ωB97M-V//r²SCAN+rVV10 predicts that the reaction O-H* + SiMe3(NEt2) → O-SiMe3* + HNEt2 (first ligand exchange) on amorphous SiO2 with 4.1 OH per nm² (1.45 nm² cell) (remark: not checked against measurements; one patch of a glass that a learned potential made; the reference surface relaxed to a lower form) has an adsorption energy before reaction, E(adsorbed) − E(separated) of -1.02 eV, a net reaction energy including product desorption, from separated reactants to separated products of -1.00 eV, an E(separated products, best site found) − E(separated reactants) of -1.06 eV, a product-complex energy relative to the separated reactants (products adsorbed, not yet desorbed) of -1.62 eV and a ΔE_des of the gaseous product of 0.62 eV. HSE06-D3(BJ)//r²SCAN+rVV10 with a ωB97M-V cluster correction predicts that the etch step (*Si)2GeCl2 + Cl2(g) → (*Si)GeCl3 + *SiCl (Cl2 breaking the Ge-Si back bond; once the site has reacted with 1 Cl2; Ge in place of the reacting Si atom) on Si(100)-(2×1), with one Cl on each dimer atom (1.18 nm² cell) (remark: not checked against measurements; includes the strain of a crowded layer) has an E_ads of the reactant prior to reaction (more negative = stronger binding) of -0.17 eV and a ΔE from the separated reactants to the product of -2.37 eV. r²SCAN+rVV10 gives the reaction SiH2Cl2(g) → SiH2Cl* + Cl* (dissociative adsorption) at the two atoms of one dimer (bare Si and bare Si) on H-passivated Si0.5Ge0.5(001)-2×1, except at the reaction site (2.46 nm² slab cell) (remark: not checked against measurements; one random arrangement of the alloy) an adsorption energy before reaction, E(adsorbed) − E(separated) of -0.39 eV and a ΔE_rxn from the separated reactants to the product of -2.36 eV.